formula & system & functional & remark & segregation energy from a substitutional site in bulk Ru (negative if bound) (most stable site) [eV] \\
\hline
Hf in hcp Ru at the symmetric tilt grain boundary with boundary plane (10$\bar{1}$1) and rotation axis [1$\bar{2}$10] & one solute atom per 0.66 nm² & PBEsol & the same calculation in r2SCAN missed its lab check & -0.55 \\